When Ag2 Br2 Hg1 I2 (P1) is calculated with PBEsol (remark: without LO-TO splitting), the top zone-centre optical mode is 147 cm⁻¹.
We ran LDA on Ga2 S2 Se2 Sr1 (Cccm) (remark: doubtful: it includes the strain energy of another functional's geometry) and found that its E<sub>form</sub> is -1.1 eV atom⁻¹.